Calculated properties

Task: estimate the PBE+U result for BaBi2Co2O7 [C2].
Answer: formation enthalpy -1.74 eV per atom

Task: estimate the Stillinger-Weber (force field) result for CdZn3S2Se2 [P3m1] (at 8 GPa).
Answer: cell volume per atom 20.5 Å3/atom

Q: What does r²SCAN give for KAg2Cl3 [Immm]?
A: The bulk modulus B is 34 GPa.

Task: estimate the PBE result for ScLuTi2O6 [P-3m1] (+1.6% biaxial strain in the (10-10) plane).
Answer: lattice constant c 12.34 Å, mass per unit volume 5.568 g/cm^3, average nearest-neighbor distance ⟨dNN⟩ 2.041 Å, min. O–1NN distance 1.950 Å, longest O–X distance (X = first-shell neighbor) 2.236 Å and εzz (z normal to the (10-10) plane) -1.399 %